Simulation summary

compound & case & functional & calculated band gap (at the transition state) [eV] \\
\hline
polar orthorhombic (Pca21) ZrO2 with Ti on 6.25% of the cation sites & (001) film at +2% biaxial strain, one quasi-random Zr30Ti2O64 cell, uniform polarization reversal with the polar and spacer layers swapping roles & HSE06 on r2SCAN+rVV10 geometries & 4.8 \\